With r2SCAN+D3(BJ), we obtain for NbOI2 (No. 12) (remark: doubtful) an electron effective mass m* of 0.54 m₀.